| Crystal | Space group | Functional | Formation energy [eV per atom] |
|---|---|---|---|
| Ni3AlSn | Cmc21 | r2SCAN | -0.38 |